With vdW-DF-cx, we obtain for the (10-10) surface of HfN (P63/mmc) (8.1 Å film) (remark: doubtful: it includes the strain energy of another functional's geometry) a surface energy per unit area of 2.65 J/m^2. With PBEsol+DMFT, we obtain for GdMnSi (P4/nmm) a maximum PM-phase persistent d-shell moment of 1.925 μB and an instantaneous d-shell moment (maximum over sites) of 2.618 μB. Calculations on a thin film exposing the (100) face of NbFe₄B₂ (~8 Å thick, indexed on the ordered crystal's axes, outermost Fe replaced by Ru) with DFT-PBEsol yield a calculated E_gap of 0.00 eV. With PBEsol+SOC, we obtain for the (001) face of K₂UO₄ (I4/mmm) (d_slab = 6.6 Å) (remark: doubtful: it includes the strain energy of another functional's geometry) a surface energy per unit area of 0.21 J/m^2. With hybrid DFT (HSE06), we obtain for a sheet of MoVSe2Te2 (Pm) (3 layers) a DOS within ~0.2 eV of E_F of 0.146 states/eV per atom, a degree of spin polarisation around E_F of -57.72 % and a max. atomic spin moment m_s of 1.543 μB. With DFT-PBEsol, we obtain for the (100) face of CaAg₂SnS₄ (I4̄2m) (d_slab = 12.2 Å) a calculated smallest valence-to-conduction band gap at the same k-point of 1.454 eV. With DFT (r2SCAN), we obtain for a free-standing 2D crystal of InSiTe₃ an IP of 5.51 eV. With hybrid DFT (HSE06), we obtain for CsNa2CuO2 (Fmmm) a calculated E_gap of 3.45 eV. With MACE-MPA-0 (machine-learned potential), we obtain for MnAsSe₂S₂ (P1̄) (remark: doubtful: it includes the strain energy of another functional's geometry) an alloy formation enthalpy from the C2/m parent compounds MnAsSe₄ and MnAsS₄ of -3.927 meV/atom. With hybrid DFT (HSE06), we obtain for a (010) film of YPd6Zn5 (about 12 Å thick ({110} on the underlying tetragonal axes), with Ni for the outermost Pd) a WF of 4.15 eV. With hybrid DFT (HSE06), we obtain for a neutral interstitial H atom (Hᵢ) in La₂Ru₅Si₄ (Fmmm) (33 atoms per supercell) (remark: doubtful: the average over energy may be far from the value at the Fermi level itself, and can even change the other way) a DOS within ~0.4 eV of E_F of 0.185 states/eV per atom. Calculations on Ni3Ag6Sb2 (C2/m) with PET-OMat-S (machine-learned potential) yield a cell volume per atom of 16.8 Å^3/atom.